Computed values

[r2SCAN meta-GGA] layered hexagonal (held flat) AlN with Cr on 16.7% of the cation sites, stress-free, one quasi-random Al40Cr8N48 cell (remark: not checked against measurements; an electronic state is unsure): energy difference from the wurtzite phase, E − E_wurtzite = 103.7 meV per formula unit
[PBE0-D3(BJ)/SMD//B3LYP-D4] the aqueous cleavage of the Zr-N bond of Zr(OH)3-NHZr(OH)3 (a cluster model of the oxidised surface of a nitride of Zr) by acid hydrolysis with H3O⁺, 3 further explicit waters, etchant at 1 mol/L, hydrolysis (remark: this method missed its lab check; rough, as its top isn't a saddle; the metal has fewer neighbors than in many solids, so may react far more easily than its film; the metal may hold too few waters; ωB97M-V's barriers on metals are below measured ones; forms with a further bridge, which can be much lower, were left out): ΔG‡ at 25 °C (maximum rise in G from the reactants or any prior minimum) = 47.0 kJ mol⁻¹, common logarithm of the transition-state theory (TST) rate per bond per second in 1 molar etchant at 25 °C = 4.6
[r2SCAN + SOC + Boltzmann transport with a constant relaxation time] anti-Th3P4-type La4Sb3, r2SCAN structure (remark: the same calculation in r2SCAN missed its lab check on Hall coefficients for a constant mean free path; without dispersion, so weakly bound layers or chains may lie too far apart; the mean Hall coefficient's sign depends on the scattering that is assumed): ordinary low-field Hall coefficient RH at 295 K (negative for electrons) = 0.701 ×10⁻¹⁰ m³/C
[r2SCAN-D4/SMD//B3LYP-D4] the aqueous cleavage of the Si-N bond of Si(NHSiH3)2F-NHSiH3 (a cluster model of silicon nitride) by H2F3⁻, 3 further explicit waters, etchant at 1 mol/L, associative path (remark: this method missed its lab check; ωB97M-V's Si-N barriers are far below those from measured etch rates): ΔG‡ at 25 °C (maximum rise in G from the reactants or any prior minimum) = 33.2 kJ mol⁻¹, common logarithm of the transition-state theory (TST) rate per bond per second in 1 molar etchant at 25 °C = 7.0
[CCSD(T)-corrected RPA+rSE//r2SCAN+rVV10] Mo(CO)6 adsorbed on Si(100)-(2×1), with one Cl on each dimer atom, coverage 0.85 per nm², intact (remark: not checked against measurements): adsorption energy E_ads (negative = exothermic) = -0.33 eV
[ωB97X-D3(BJ)] vapor-phase conversion of Ru(CO)4 into RuH(SiHCl2)(CO)4 via SiH2Cl2 oxidative addition: ΔS_rxn at 298 K and 1 bar = -177.3 J/(mol K), change in zero-point energy on reaction = 5.1 kJ mol⁻¹
[LAK on r2SCAN geometries] amorphous indium gallium zinc oxide with an atomic ratio of In:Ga:Zn = 2:3:1, O atom (bonded to 2 In, 1 Ga and 1 Zn at 1.95 to 2.26 Å), defect-free, quenched sample 2 (remark: such values missed their lab check; a learned potential made the glass): ¹⁷O C_Q = 2.35 MHz
[HSE06 on r2SCAN geometries] amorphous indium gallium zinc oxide with an atomic ratio of In:Ga:Zn = 1:3:2, O atom (bonded to 1 In and 2 Ga at 1.82 to 2.23 Å), defect-free, quenched sample 2 (remark: such values missed their lab check; a learned potential made the glass): ¹⁷O C_Q = 6.28 MHz
[LAK] RhScSi (Pnma), r2SCAN structure, axes b < a < c: resistivity–mean free path product for transport along a, constant-λ approximation = 36.0 ×10⁻¹⁶ Ω m², resistivity–mean free path product for transport along b, constant-λ approximation = 19.1 ×10⁻¹⁶ Ω m², ρ₀λ product along c (constant mean free path approximation) = 27.4 ×10⁻¹⁶ Ω m², resistivity × mean free path (constant MFP, based on direction-averaged conductivity) = 25.7 ×10⁻¹⁶ Ω m²
[r2SCAN+rVV10] SiH2Cl2 adsorbed on the clean NiAl(110) surface, coverage 1.08 per nm², intact (remark: partly dissociated, with a bond stretched by over 18%): q_ads (Bader, net) = -0.34 e, work function change upon adsorption = 0.10 eV
[r2SCAN+rVV10] wurtzite GaN doped with 8.33% Lu on the cation sites, (0001) film at -1% biaxial strain, one quasi-random Ga44Lu4N48 cell: (Z*11 + Z*22)/2 of Ga, mean, with axis 3 along c = 2.64 e, mean transverse (Born) effective charge Z*T of Ga for displacement and polarization along c = 2.78 e, (Z*11 + Z*22)/2 of Lu, mean, with axis 3 along c = 2.83 e, mean transverse (Born) effective charge Z*T of Lu for displacement and polarization along c = 3.08 e, (Z*11 + Z*22)/2 of N, mean, with axis 3 along c = -2.66 e, mean transverse (Born) effective charge Z*T of N for displacement and polarization along c = -2.80 e
[optB88-vdW//r2SCAN+rVV10] a-HfO2 (6.7 OH/nm²), reaction [C4H9S]* + HfCp2Cl2 → Cl* + [C4H9S]Hf(C5H5)2Cl (HfCp2Cl2 = dichlorobis(cyclopentadienyl)hafnium) at a full inhibitor layer of butanethiol (bound by BuSH + OH* → C4H9S* + H2O; 3.3 per nm²), 1.19 nm² cell (remark: not checked against measurements; one patch of a glass that a learned potential made): energy change of reaction from isolated reactants to adsorbed products = -0.44 eV
[r2SCAN ΔSCF on r2SCAN+rVV10 geometries] bare AlN(10-10), C atom (in C3H9Si; bonded to 3 H and Si, and to Al of the surface) of the adsorbed product of the step SiMe3(NMe2) → SiMe3* + NMe2*, coverage 1.08 per nm² (remark: not checked against measurements; the product may have lower forms): ΔBE(C 1s) vs. C bonded to 3 H and 1 Si in Me3SiNMe2(g) = 0.00 eV, initial-state contribution to the C 1s core-level shift relative to C bonded to 3 H and Si in gas-phase SiMe3(NMe2) = 1.54 eV, C 1s final-state shift relative to C bonded to 3 H and Si in gas-phase DMATMS = -1.54 eV
[r2SCAN + T-matrix and Boltzmann transport] cubic AlAs, interstitial B (B_i), charge +1, no free-carrier scattering (remark: this method missed its lab check on dopants that give free carriers; the defect's scattering is probably a little low): critical defect concentration for a 10% drop in κL at 300 K = 2e+18 cm^-3, critical defect concentration for a 50% drop in κL at 300 K = 3.3e+19 cm^-3
[HSE06 hybrid DFT] InGaZnO4 (P2/m), Ga on Zn's site next to Zn on Ga's site, Ga and Zn ordered in rows, charge +1, spin 1/2, about C1 symmetry, nucleus: In with 6 O at 2.15 to 2.21 Å, 4.68 Å from the atom with the most spin (remark: the isotropic part lacks core polarization): smallest-magnitude principal value of the ¹¹⁵In hyperfine tensor = -12.3 MHz, A(¹¹⁵In) principal value (second largest in magnitude) = -13.5 MHz, A(¹¹⁵In) principal value (largest in magnitude) = -13.5 MHz
[r2SCAN+rVV10] TiN(111), with a full layer of O in the places of the next N, and H on one O in three, reaction O-H* + MoO2Cl2 → O-MoOCl2(OH)*, 0.93 nm² cell: interatomic distance across the newly formed H–O bond in the relaxed product = 0.99 angstrom, interatomic distance across the newly formed Mo–O bond in the relaxed product = 2.43 angstrom